{"formula": "InGaZnO4 (amorphous, low density, 5.53 g/cm³)", "case": "O atom (bonded to 2 In and 2 Zn; 2.71 Å from the defect) at an O vacancy holding one H (charge +1; as H on metal; the missing O was bonded to 3 In and 1 Zn; nearest metals In at 1.8 Å, In at 2.5 Å, In at 2.8 Å, In at 2.9 Å and Zn at 3.0 Å)", "xc": "LAK on r2SCAN geometries", "remark": "such values missed their lab check; a learned potential made the glass", "¹⁷O quadrupole coupling C_Q (eQV_zz/h) [MHz]": -1.35}